First-principles data

According to DFT (r2SCAN), S-decorated O vacancy near the interface of amorphous Al2O3 on amorphous InGaZnO4 (0.2 Å into the amorphous InGaZnO4 from interface 1) (remark: one site in one model; one charge is only metastable; the glass itself may hold the carrier; includes a wider rearrangement of the stack; the same calculation in HSE06 missed its lab check) has an ε(+4/+3) − E_VBM, a-InGaZnO4 of 2.11 eV. At the hybrid DFT (HSE06) level, extra H atom at an interstitial site near the amorphous SiO2/amorphous InGaZnO4 interface (1.9 Å into the amorphous InGaZnO4 from interface 2, bonded to 1 O at charge +1, bonded to 1 O at charge -1) (remark: one site in one model; one charge is only metastable; the H stays a proton, with its electrons on the stack's own atoms; this method missed its lab check) shows an ε(+1/0) − E_VBM, a-InGaZnO4 of 4.35 eV, an E_CBM(a-InGaZnO4) − ε(+1/0) of -1.73 eV, an ε(+1/0) − E_VBM, a-SiO2 of 5.52 eV and an E_CBM(a-SiO2) − ε(+1/0) of 1.95 eV.